First-principles data

W on Cu(111)-supported pseudomorphic bilayer Zn (one adatom); r²SCAN+rVV10 (remark: the adatom is metastable, as it's lower once it enters or rearranges the surface; functionals disagree on its spin; the added element's arrangement is assumed); shortest distance to an Zn atom at the most stable adsorption site: 2.38 Å; elevation above the unadsorbed surface's outermost atom at the energetically lowest site: 1.67 Å; net atomic charge from Bader analysis at the most stable site: 0.04 e; magnitude of the adatom's Hirshfeld magnetic moment (spin only) at the lowest-energy site: 1.79 Bohr magnetons